[r2SCAN meta-GGA] tantalum silicide (TaSi2) (P6_222), Sc_Ta at the (0001) stacking fault, R = 1/6[2-1-10]: net atomic charge of Sc from Bader analysis, site nearest the fault plane = 1.39 e, nearest-neighbour distance of Sc at the site closest to the fault plane = 2.653 Å, net atomic charge of Sc from Bader analysis, far from the fault = 1.37 e, shortest bond length of Sc in the bulk-like region away from the fault = 2.619 Å, relaxation volume far from the fault = 4.0 Å³
[r2SCAN meta-GGA] Mo (Im-3m), substitutional Sc on the Mo site at the maximum of the generalized stacking fault energy (GSFE) curve for 1/2[1-11] slip on the (110) plane: net atomic charge of Sc from Bader analysis, site nearest the fault plane = 1.37 e, nearest-neighbour distance of Sc at the site closest to the fault plane = 2.789 Å, net atomic charge of Sc from Bader analysis, far from the fault = 1.36 e, shortest bond length of Sc in the bulk-like region away from the fault = 2.78 Å, relaxation volume far from the fault = 3.0 Å³
[r2SCAN meta-GGA] Ir (Fm-3m), Sc substituting for Ir at the (111) coherent twin boundary: net atomic charge of Sc from Bader analysis, site nearest the fault plane = 1.59 e, nearest-neighbour distance of Sc at the site closest to the fault plane = 2.734 Å, net atomic charge of Sc from Bader analysis, far from the fault = 1.60 e, shortest bond length of Sc in the bulk-like region away from the fault = 2.727 Å, relaxation volume far from the fault = 3.0 Å³
[r2SCAN meta-GGA] zinc oxide (ZnO) (P6_3mc), scandium on a zinc site at an I1-type (0001) stacking fault, net charge +1 e: net atomic charge of Sc from Bader analysis, site nearest the fault plane = 2.02 e, nearest-neighbour distance of Sc at the site closest to the fault plane = 1.987 Å, net atomic charge of Sc from Bader analysis, far from the fault = 2.03 e, shortest bond length of Sc in the bulk-like region away from the fault = 1.988 Å
[r2SCAN+rVV10] one Sc atom on a freestanding ML h-BN membrane with a single N-site vacancy (V_N), deposited from above, final relaxed position: net atomic charge of Sc from Bader analysis = 0.91 e, m_Hirshfeld(Sc) = 1.23 μB, M_tot = 2 μB, closest Sc–B distance = 2.30 Å
[r2SCAN meta-GGA] cubic Sc2O3 (Ia-3), vacancy of Sc, charge -3, on the Sc site with 6 O at 2.12 Å, atom: Sc with 6 O at 1.99 to 2.23 Å, 3.2 Å from the defect: net Bader charge on Sc in the ground state = 2.06 e, change in Sc Bader charge relative to the perfect crystal = -0.01 e
[r2SCAN+rVV10] single Sc atom on suspended single-layer 1T-PtSe2 with one V_Se in the top face, adatom site after deposition from below: net atomic charge of Sc from Bader analysis = 1.69 e, m_Hirshfeld(Sc) = 0.07 μB, M_tot = 1 μB, closest Sc–Se distance = 2.49 Å, closest Sc–Pt distance = 2.57 Å
[r2SCAN meta-GGA] gallium nitride (GaN) (P6_3mc), substitutional Sc solute on the Ga site at the (0001) deformation fault (I2), net charge 0 e: net atomic charge of Sc from Bader analysis, site nearest the fault plane = 1.89 e, nearest-neighbour distance of Sc at the site closest to the fault plane = 2.054 Å, net atomic charge of Sc from Bader analysis, far from the fault = 1.90 e, shortest bond length of Sc in the bulk-like region away from the fault = 2.055 Å, relaxation volume far from the fault = 5.7 Å³
[r2SCAN+rVV10] single Sc atom on free-standing ML 1H-WSe2 with one empty Se column, adsorbed state, relaxed: net atomic charge of Sc from Bader analysis = 1.36 e, m_Hirshfeld(Sc) = 0.44 μB, M_tot = 1 μB, closest Sc–W distance = 2.72 Å, closest Sc–Se distance = 2.96 Å